* Cu2Ga2Se3S (C2, no. 5): strained cells' stresses (r²SCAN) longitudinal elastic constant cl (input to AMSET) 118 GPa
* Ba6PtCu (R-3, no. 148), (2-1-16) face: r²SCAN surface formation energy 0.39 J/m²
* spinel Y2CdSe4 (Fd-3m, no. 227): r²SCAN+rVV10 K0 60 GPa
* Ho4Zr3O12 (P-1, no. 2), element: O, site: O2: BSE on r²SCAN Bethe-Salpeter exciton binding energy Eb of the first O 1s absorption peak 1.1 eV, linear dichroism at the O 1s absorption edge 2.39 Mb